{"formula": "(100)-oriented FeCoNi surface", "sg": "I4mm, No. 107", "case": "thickness t = 3.7 Å", "xc": "DFT-PBE", "mean nearest-neighbour (NN) spacing [Å]": 2.352, "film thickness measured between the outermost atomic centers [Å]": 2.385, "smallest interatomic separation [Å]": 2.219}
{"formula": "SrSnP", "sg": "P4/nmm", "case": "(100) surface, 4.3 Å film", "xc": "revPBE", "density of states within about 0.2 eV of the Fermi energy [states/eV per atom]": 0.338}
{"formula": "LaOs4As12", "sg": "Im-3", "case": "neutral Os vacancy, 34-atom cell", "xc": "DFT-PBE", "density of states within about 0.4 eV of the Fermi energy [states/eV per atom]": 0.226}
{"formula": "Ni3In2Bi2", "sg": "C2/m", "case": "(001) surface, 10.4 Å film", "xc": "DFT-PBE", "density of states within about 0.2 eV of the Fermi energy [states/eV per atom]": 0.673}
{"formula": "(100)-oriented C54 TiSi2 surface", "sg": "Fddd, No. 70", "case": "thickness t = 3.6 Å", "xc": "PET-OMAD-S (machine-learned potential)", "specific surface energy [J/m2]": 2.15}
{"formula": "(001)-oriented orthorhombic PtSi surface", "sg": "Pnma, No. 62", "case": "thickness t = 8.9 Å", "xc": "DFT-PBE", "specific surface energy [J/m2]": 1.54}
{"formula": "rock-salt LiCl", "sg": "Fm-3m", "case": "(110) surface, 12.6 Å film", "xc": "DFT-PBEsol", "remark": "doubtful", "film thickness measured between the outermost atomic centers [Å]": 10.79, "smallest interatomic separation [Å]": 2.351}
{"formula": "ordered Cs0.25Rb0.75H", "sg": "Pm-3m, No. 221", "case": "neutral Rb(i), 32-atom cell, chemical potentials of the pure elements", "xc": "DFT-PBEsol", "defect formation energy [eV]": 1.99}